{"formula": "gaseous InBr3(NHMe2)", "case": "name: tribromo(dimethylamine)indium", "xc": "ωB97X-D3(BJ)", "In–Br distance (center to ligand) [Å]": 2.456, "R_In–N [Å]": 2.256, "Br–In–Br valence angle [°]": 117, "θ_min(Br–In–N) [°]": 99, "largest bromine–indium–nitrogen bond angle [°]": 100}
{"formula": "gaseous InBr2", "xc": "PBE0-D3(BJ)", "In-Br bond length (central atom to ligand) [Å]": 2.501, "partial charge on the central In from IAO population analysis [e]": 0.58, "net Bader charge on the In center [e]": 0.99}
{"formula": "gaseous InBr3(CO)", "case": "name: tribromo(carbonyl)indium", "xc": "ωB97X-D3(BJ)", "In–Br distance (center to ligand) [Å]": 2.433, "R_In–C [Å]": 2.615, "Br–In–Br valence angle [°]": 119, "θ_min(Br–In–C) [°]": 94, "largest bromine–indium–carbon bond angle [°]": 95}